formula & system & functional & remark & activation energy for long-range migration out of the deepest trap site, charge +1 [eV] \\
\hline
H_i in low-density a-InGaZnO4 (ρ = 5.24 g/cm³) & realization no. 3 of the 168-atom cell & DD-PBE0 & a learned potential made the glass; the activation energy is too high, to judge by measurements & 1.30 \\